Simulation summary

crystal; symmetry; case; method; electronic density of states near the Fermi level (within about 0.2 eV) [states/eV per atom]
ScY₃C₂Te₂; P3m1, no. 156; on the lattice of Y3ScC2Se2; TPSS; 0.155